Calculated properties

We ran HSE06@PBE on lithium zinc oxide (Li6ZnO4) (P42/nmc) (+1.5% biaxial strain parallel to (001)) and found that its calculated band gap is 5.2 eV.